DFT results

| Crystal | Space group | Method | Result |
|---|---|---|---|
| RuMgRa2O6 | Fm-3m | DFT-r2SCAN | imaginary part of the dielectric constant due to interband transitions at 3 eV 5.9; imaginary part of the dielectric constant due to interband transitions at 5 eV 1.8 |
| PdRh3La2Ge4 | P-4m2 | DFT-r2SCAN | distance between the nearest rhodium and germanium atoms 2.46 Å; distance between the nearest palladium and germanium atoms 2.53 Å; distance between the nearest lanthanum and germanium atoms 3.26 Å |
| Au4GeP10 | R3m | DFT-r2SCAN | ⟨q_Bader⟩(Au) -0.17 e; ⟨q_Bader⟩(Ge) 0.64 e; ⟨q_Bader⟩(P) 0.00 e |
| gadolinium diiodide | P6_3/mmc | r2SCAN+rVV10 | abs(m_spin) on Gd (SOC) 7.38 μ_B |
| Sn6Sr2Ba | P6/mmm | DFT-r2SCAN | Bader volume averaged over Ba sites 29.7 Å^3; Bader volume averaged over Sr sites 22.6 Å^3; Bader volume averaged over Sn sites 38.7 Å^3 |
| IrLa3NSe | P2_1/m | r2SCAN+rVV10 | Bader volume averaged over La sites 25.4 Å^3; Bader volume averaged over Ir sites 37.0 Å^3; Bader volume averaged over N sites 16.0 Å^3; Bader volume averaged over Se sites 37.9 Å^3 |
| MnLaF7 | P2_1/c | DFT-HSE06 | theoretical lowest direct bandgap 5.38 eV |
| Zn2AgBa6 | Immm | DFT-r2SCAN | cell volume per atom 43.9 A^3/atom |
| Zn4AgPt3La2 | P-4m2 | DFT-r2SCAN | Bader volume averaged over La sites 21.7 Å^3; Bader volume averaged over Pt sites 25.3 Å^3; Bader volume averaged over Ag sites 19.5 Å^3; Bader volume averaged over Zn sites 14.2 Å^3 |
| Na6TeO6 | R-3 | r2SCAN shifted to the HSE06 gap | energy at which direct absorption first reaches 1 per micrometre 4.23 eV; theoretical absorption edge offset above E_g 0.54 eV; energy at which direct absorption first reaches 10 per micrometre 4.76 eV; direct-transition absorption coefficient α(589 nm) 0.00 per μm; maximum theoretical PV efficiency for a 0.5-micrometer-thick absorber (direct absorption only) 0.0 % |
| RhMgCaGe2 | I-4m2 | DFT-r2SCAN | perceptual lightness L* 70; a* (CIELAB colour) 1; CIELAB b* (+ yellow, − blue) -6; chroma C* 6 |
| GaNiFe2 | I4/mmm | DFT-r2SCAN | small-sphere absorption in water over the 400–700 nm range 20 μm²/μm³; small-sphere absorption in water over the 700–1350 nm range 5.1 μm²/μm³ |
| Fe2RbTe3 | Cmcm | r2SCAN+rVV10 | conduction-band density-of-states effective mass 4.7 mₑ; conduction-band effective DOS at room temperature 2.5e+20 per cm³; ΔE to next CB (same spin) 0.00 eV; hole effective mass m_h* 0.88 mₑ; hole DOS effective mass 1.4 mₑ; effective density of states for holes at room temperature 4.1e+19 per cm³ |
| MnPt3O6 | Cmmm | DFT-HSE06 | theoretical electronic band gap 1.26 eV |
| DyNd2Tl3S6 | C2/m | r2SCAN+rVV10 | hole effective mass m_h* normal to the (001) plane 0.22 mₑ; hole effective mass along the a axis 0.53 mₑ; m_h* (∥ b) 0.53 mₑ |
| CuP2O6 | C2/c | r2SCAN+U | distance between the nearest phosphorus and oxygen atoms 1.48 Å; distance between the nearest copper and oxygen atoms 1.93 Å |
| Ga2CuIr2CoHf2 | P-4m2 | DFT-r2SCAN | N_5d(E_F) of Hf in states/(eV·Hf atom) 0.52; N_3d(E_F) of Co in states/(eV·Co atom) 0.35; N_5d(E_F) of Ir in states/(eV·Ir atom) 0.35; N_3d(E_F) of Cu in states/(eV·Cu atom) 0.19; N_4s(E_F) of Ga in states/(eV·Ga atom) 0.032; N_4p(E_F) of Ga in states/(eV·Ga atom) 0.30 |
| Zn5Co | Cmmm | DFT-r2SCAN | ρλ figure of merit along the worst transport axis 26.5 ×10⁻¹⁶ Ω m² |
| BaAgS5 | C2/c | r2SCAN+rVV10 | solar absorptivity of the opaque material 75 %; light transmittance τ_v of a 10 nm layer 80 %; spectral width of the hyperbolic regime 0.30 eV; mean ε2 over 800–2500 nm (interband only, no Drude term) 5.9 |
| sulfohalite (Na6S2O8ClF) | - | DFT-r2SCAN | second-order elastic constant C11 86.3 GPa; second-order elastic constant C12 27.0 GPa; second-order elastic constant C44 30.1 GPa |
| Co3Ge | Pm-3m | DFT-r2SCAN | site-projected magnetic moment of Co 1.68 μ_B |
| CoMnP2 | P2_1/m | DFT-r2SCAN | Bader volume averaged over Mn sites 9.2 Å^3; Bader volume averaged over Co sites 9.7 Å^3; Bader volume averaged over P sites 13.9 Å^3 |
| Zn2AgLa2 | P4/mbm | DFT-r2SCAN | imaginary part of the dielectric constant due to interband transitions at 3 eV 6.4; imaginary part of the dielectric constant due to interband transitions at 5 eV 5.4 |
| CaLa7 | Fm-3m | DFT-r2SCAN | perceptual lightness L* 87; a* (CIELAB colour) -1; CIELAB b* (+ yellow, − blue) 0.00; chroma C* 1 |